Computed values

Task: estimate the r2SCAN+SOC result for orthorhombic K2GeAs2 (Ibam, #72) (remark: The undoped crystal's own electrons and holes change the coefficient by 10 μV/K or more up to 10¹⁸ per cm³ at 900 K, and the second set's often at heavier doping and lower temperature too. Those values hang on the gap, and on giving electrons and holes the same relaxation time. r2SCAN usually makes a gap too narrow. HSE06 gives these bands a gap of 1.58 eV).
Answer: Seebeck coefficient Sa of the undoped material at 600 K -812 μV K⁻¹, Seebeck coefficient Sa of the undoped material at 900 K -510 μV K⁻¹, Seebeck coefficient along b at zero doping and T = 600 K -421 μV K⁻¹, Seebeck coefficient along b at zero doping and T = 900 K -398 μV K⁻¹, undoped c-axis Seebeck coefficient at 600 K 259 μV K⁻¹ and undoped c-axis Seebeck coefficient at 900 K 93 μV K⁻¹

Task: estimate the r2SCAN result for K2PtC2 (P-3m1).
Answer: max. phonon frequency 1852 cm-1, phonon band center 322 cm-1, TD derived from the average phonon frequency 619 K, largest gap in the vibrational density of states (VDOS) 1144 cm-1, ZPVE 60.0 meV per atom and constant-volume specific heat capacity at 298 K 0.346 J/g·K

Q: What does r2SCAN give for rhombohedral Al4Zr2C5 (R-3m, #166)?
A: The average linear thermal expansivity at T = 300 K is 6.0 ppm/K, the average linear thermal expansion coefficient between 300 and 1000 K is 7.5 ppm/K, the direction-averaged linear thermal expansivity at 300 K from a full quasi-harmonic calculation is 6.1 ppm/K, the Gruneisen constant at 300 K is 1.40, the thermal pressure slope αV·KT at 300 K is 3.4 MPa/K and the zero-point lattice expansion ΔV/V is 0.75 % of volume.

Q: What does r2SCAN give for tetragonal NaKO (P4/nmm, #129)?
A: The mean on-site force constant Φii of K is 42 N/m, the mean on-site force constant Φii of Na is 74 N/m and the mean on-site force constant Φii of O is 74 N/m.